Computed values

crystal	space group	theory	mixing energy relative to MnAl5 and ReAl5 in the P-62m structure [meV atom⁻¹]
Al10ReMn	Imm2, no. 44	r2SCAN+rVV10	4.314